DFT results

According to rev-vdW-DF2, Ag at one Si site 2.7 Å deep in the Si-terminated hexagonal MoSi2(10-11) slab has a z(Ag) − z(top atoms of clean surface) of -2.68 Å, a distance of Ag from the ideal lattice position of 0.06 Å, a d_min(Ag–Si) of 2.61 Å, a d_min(Ag–Mo) of 2.66 Å, a q_Bader(Ag) of -0.43 e and a Δr_max (host atoms) of 0.19 Å.